DFT results

Crystal; Symmetry; Case; Theory; Remark; Result
IrRu2Sc3; -; thin (10-10)-oriented layer, about 8 Å thick ({211} on the underlying cubic axes); MS-PBEl; -; density of states within about 0.2 eV of the Fermi level 0.606 states/eV per atom
scandium arsenide; -; thin (001)-oriented layer, about 14 Å thick, with Y for the outermost Sc; DFT (PBEsol); -; density of states within about 0.2 eV of the Fermi level 0.139 states/eV per atom
Ag6LaSr2 (10-10) surface; P6/mmm; 7.1 Å film; HISS; -; work function 3.24 eV
rock-salt scandium mononitride; -; Ru atom occupying a Sc lattice site, 1 in 16; DFT (PBEsol); -; "density of states within about 0.4 eV of the Fermi level 0.199 states/eV per atom; spin polarisation near the Fermi level -21.44 %; net spin moment of the cell 0.983 μB; largest spin moment on one atom 0.469 μB"
AgMg3Ca4Sr4; P1; -; PET-OMat-S (machine-learned potential); -; elastic Debye temperature 161.2 K
Sn4Ag (101) surface; P4/nbm; 4.4 Å film; DFT (PBEsol); -; surface energy 0.54 J/m²
Ga5AlSb6; Pmm2; Zn substituting for Ga (site 2 of 3), 1 in 10; r²SCAN+D3(BJ)-ATM; -; substitution energy 0.47 eV
Co3Ru3Ta2; P4mm; Ni atom occupying a Co lattice site (next to 4 Co, 4 Ru and 4 Ta), 1 in 12; DFT (r2SCAN); -; substitution energy -0.51 eV
Ta4HfSi3 (101) surface; I4/mcm; 4.5 Å film; r²SCAN+SOC; doubtful: it includes the strain energy of another functional's geometry; surface energy 2.11 J/m²
Co6MgP4; P-6m2; -; PBEsol+DMFT; -; "largest lasting moment of a d shell in the paramagnet 0.171 μB; largest instantaneous moment of a d shell 1.368 μB"
NbRb2I6; Fm-3m; -; vdW-DF3-opt1; -; volume 39.0 Å³ per atom
AuLa2Ge; -; thin (110)-oriented layer, about 10 Å thick (on the ordered crystal's own axes), with Ce for the outermost La; DFT (PBEsol); -; "density of states within about 0.2 eV of the Fermi level 2.914 states/eV per atom; spin polarisation near the Fermi level 72.47 %; largest spin moment on one atom 0.992 μB"
Ga2Ag2TeSe3; Fmm2; -; N12; -; volume 25.9 Å³ per atom
NiSr2O3Cl (100) surface; P4/nmm; 7.6 Å film; DFT (r2SCAN); -; "mean distance to the nearest neighbour 2.205 Å; distance between the film's outermost nuclei 6.374 Å; shortest distance between two atoms 1.785 Å"
Co7Nb5Ta; R3m; -; BLYP; -; density of states within about 0.4 eV of the Fermi level 1.278 states/eV per atom
AlCu2Co (11-20) surface; R3m; 6.5 Å film; hybrid DFT (HSE06); -; computed band gap 0.00 eV
InY3Mg2; P-3m1; -; optB88-vdW; -; density of states within about 0.4 eV of the Fermi level 0.877 states/eV per atom
AlFeRuTi; F-43m; Os atom occupying a Ru lattice site, 1 in 8; DFT (PBEsol); -; substitution energy 0.32 eV
IrFeV6; Pm-3; -; DFT (PBEsol); -; "density of states within about 0.4 eV of the Fermi level 0.794 states/eV per atom; shear modulus (Hill average) 122.1 GPa; Young's modulus (Hill average) 314.5 GPa; elastic constant C11 466.7 GPa; elastic constant C12 136.9 GPa; elastic constant C44 99.75 GPa"
MgBeSe2; Cm; (010) surface, 5.8 Å film; r²SCAN+D3(BJ)-ATM; -; computed band gap 2.93 eV
NiCoSi (110) surface; Pnma; 8.8 Å film; DFT (r2SCAN); -; computed band gap 0.00 eV
Ba2LaNbO6; C2/m; Lu substituting for Ba, 1 in 6; DFT (r2SCAN); -; substitution energy 1.09 eV
ScInS2; P63/mmc; (11-20) surface, 5.5 Å film; AM05; doubtful: it includes the strain energy of another functional's geometry; surface energy 0.66 J/m²
Ti2CoSe4 (110) surface; C2/m; 10.0 Å film; DFT (PBEsol); -; work function 4.83 eV
Zn5Mg3S7Se; P3m1; -; WC; -; "computed widest gap near the Fermi level 1.925 eV; computed gap between filled and empty levels 1.925 eV"
AlGa2N2As; P3m1; -; DFT-LDA; -; density of states within about 0.4 eV of the Fermi level 0.126 states/eV per atom
ScCeSi; I4/mmm; -; DFT (PBEsol); -; energy of formation -0.51 eV per atom
AlWTa2C2; P3m1; neutral W vacancy (6-fold site), 48-atom cell; DFT (r2SCAN); -; density of states within about 0.4 eV of the Fermi level 0.258 states/eV per atom
Ni2Pt2Al3Si5; Fmm2; -; MACE-MPA-0 (machine-learned potential); -; volume 15.2 Å³ per atom
AuPd2Te6 (11-20) surface; P-31m; 14.2 Å film; DFT (PBEsol); -; surface energy 0.46 J/m²
WVGe4 (110) surface; C2/m; 9.1 Å film; DFT (r2SCAN); -; work function 4.92 eV
Fe4GaAl3; Pmmm; -; PET-OMat-S (machine-learned potential); -; bulk modulus 165 GPa